DFT results

Compound	Symmetry	System	measured	Functional	Remark	Result
WCrMn	Imma	-	-	PET-OMat-S (machine-learned potential)	-	lowest optical-branch frequency at the BZ center (negative for an imaginary mode) 116.9 1/cm
orthorhombic Ir₁₃Fe₃	Amm2	-	-	PET-OMat-S (machine-learned potential)	-	lowest optical-branch frequency at the BZ center (negative for an imaginary mode) 84.43 1/cm
tetragonal Mn₃Ti₅	P4/mmm	-	-	PET-OMat-S (machine-learned potential)	-	lowest optical-branch frequency at the BZ center (negative for an imaginary mode) 50.17 1/cm
orthorhombic Cd₃Be₂SSe₄	Imm2	-	-	PET-MAD-S 1.6+D3(BJ) (machine-learned potential)	-	lowest optical-branch frequency at the BZ center (negative for an imaginary mode) 41.13 1/cm
rhombohedral ZnNiCo₂Lu₄	R-3m	-	-	GGA-PBEsol	-	lowest optical-branch frequency at the BZ center (negative for an imaginary mode) 75.96 1/cm
tetragonal PdNiRu₂Si₂	P4/mmm	-	-	GGA-PBEsol	-	lowest optical-branch frequency at the BZ center (negative for an imaginary mode) 96.52 1/cm
rhombohedral ordered Cd₀.₅Zn₀.₅Te	R3m	ε_biax = -3% in the (0001) plane, all other strains zero	-	PET-OMat-S (machine-learned potential)	-	lowest optical-branch frequency at the BZ center (negative for an imaginary mode) 30.30 1/cm
trigonal RhNiF₆	P-31c	-	-	MACE-MPA-0 (machine-learned potential)	-	lowest optical-branch frequency at the BZ center (negative for an imaginary mode) 97.10 1/cm
trigonal GaYN₂	P-3m1	-	-	MACE-MPA-0 (machine-learned potential)	-	lowest optical-branch frequency at the BZ center (negative for an imaginary mode) -191.6 1/cm
zirconium silicon telluride	-	two-dimensional (2D) nanosheet, uniaxial strain of +2% parallel to the shortest primitive vector	-	GGA-PBEsol	-	lowest optical-branch frequency at the BZ center (negative for an imaginary mode) 65.29 1/cm
rhombohedral lithium nitrate	R-3c	uniaxial strain ε = +1.5% along [1-100]	unstrained LiNO3 (R-3c): refractive index = 1.735 (at 589 nm, in the basal plane)	GGA-PBEsol	-	lowest optical-branch frequency at the BZ center (negative for an imaginary mode) 126.8 1/cm; average electronic part of the relative permittivity 2.703; polarization-averaged long-wavelength refractive index 1.644
rhombohedral ScLuCs₂Se₄	R-3m	-	-	GGA-PBEsol	-	lowest optical-branch frequency at the BZ center (negative for an imaginary mode) 36.05 1/cm
rhombohedral Al₆N₅Sb	R3	-	-	PET-OMAD-S (machine-learned potential)	-	lowest optical-branch frequency at the BZ center (negative for an imaginary mode) 129.7 1/cm
tetragonal Al₆Zn₄TiHf	I-42m	-	-	PET-MAD-S 1.6 (machine-learned potential)	-	lowest optical-branch frequency at the BZ center (negative for an imaginary mode) 80.90 1/cm
rhombohedral tristrontium aluminate	R-3c	-	-	GGA-PBEsol	doubtful: two programs disagree under PBEsol	lowest optical-branch frequency at the BZ center (negative for an imaginary mode) 41.61 1/cm
tetragonal Cu₂FeAl₂	I4/mmm	-	-	MACE-MPA-0 (machine-learned potential)	-	lowest optical-branch frequency at the BZ center (negative for an imaginary mode) 143.2 1/cm
tetragonal InNiZrLi	P4/nmm	-	-	MACE-MPA-0 (machine-learned potential)	-	lowest optical-branch frequency at the BZ center (negative for an imaginary mode) 53.18 1/cm
monoclinic Hg₉PbMg₂S₆Te₆	Cm	-	-	PET-OMAD-S (machine-learned potential)	-	lowest optical-branch frequency at the BZ center (negative for an imaginary mode) 11.84 1/cm
cubic LuOH	F-43m	-	-	r²SCAN	-	lowest optical-branch frequency at the BZ center (negative for an imaginary mode) 350.9 1/cm
tetragonal YSrF₅	P4/mmm	-	-	GGA-PBEsol	-	lowest optical-branch frequency at the BZ center (negative for an imaginary mode) 80.38 1/cm; average electronic part of the relative permittivity 2.627; polarization-averaged long-wavelength refractive index 1.621; optical anisotropy Δn (n_e − n_o) -0.018
orthorhombic InGa₄P₂Bi₃	Imm2	-	-	PET-MAD-S 1.6 (machine-learned potential)	-	lowest optical-branch frequency at the BZ center (negative for an imaginary mode) 28.32 1/cm
orthorhombic CH₄N₂O	P2₁2₁2	2 GPa	-	HSE06+D3(BJ)	-	lowest optical-branch frequency at the BZ center (negative for an imaginary mode) 95.31 1/cm
rhombohedral TiFe₂NiO₆	R3	-	-	PET-OMat-S (machine-learned potential)	-	lowest optical-branch frequency at the BZ center (negative for an imaginary mode) 172.8 1/cm
rhombohedral CsIF₂	R-3m	-	-	GGA-PBEsol	-	lowest optical-branch frequency at the BZ center (negative for an imaginary mode) 49.24 1/cm